A C atom (in C4H9AlO; bonded to 3 H and Al) of the adsorbed product of the step O-AlMe(OiPr)* + H → O-AlMe(OCMe2)* + H2 (earlier: AlMe2(OiPr) monomer binds at O-H and loses Me as CH4) on α-cristobalite SiO2(101) with 4.9 single silanols per nm² (coverage 0.61 per nm²) was studied in r2SCAN+rVV10 (remark: the product may have lower forms), where its bond length C-H equals 1.09 Å, its bond length C-Al equals 1.94 Å and its height above the adsorbate-free surface's top heavy atom equals 2.3 Å.